First-principles data

formula	space group	theory	C$_{abs}$/V of a small sphere in water (400–700 nm) [μm²/μm³]	C$_{abs}$/V of a small sphere in water (700–1350 nm) [μm²/μm³]
Ca$_2$In$_2$Ga intermetallic	C2/m	DFT (r2SCAN)	14	4.4
calcium hafnium platinum phosphide Ca$_2$HfPt$_7$P$_3$	I$\bar{4}$m2	DFT (r2SCAN)	15	4.6
Ti$_3$Ir$_2$Zn intermetallic	P$\bar{3}$m1	DFT (r2SCAN)	13	4.8
Y2Pd9Pt	P4/mmm	DFT (r2SCAN)	13	5.4